Calculated properties

Q: What does transition-state theory on r2SCAN+rVV10 (no better than guessing on published processes) give for the initial uptake of tricarbonyl(2,3-dimethylbutadiene)ruthenium with no inhibitor on bare Ru(0001) relative to amorphous Si3N4 carrying F (4.3 nm⁻²) and NH (4.3 nm⁻²) (precursor supplied at 10 Pa) (remark: this method missed its lab check on sticking probabilities; first steps on ideal surfaces, not a film's selectivity; one patch of a glass that a learned potential made; the slab has a lower form; this approach missed its lab check on selectivity; uptake on Ru(0001) may be too high; uptake on fluorinated Si3N4 may be too high)?
A: The uptake rate ratio, Ru(0001) versus fluorinated Si3N4 (log10), at 150 °C is 17.2, the uptake rate ratio, Ru(0001) versus fluorinated Si3N4 (log10), at 250 °C is 14.8 and the uptake rate ratio, Ru(0001) versus fluorinated Si3N4 (log10), at 350 °C is 13.1.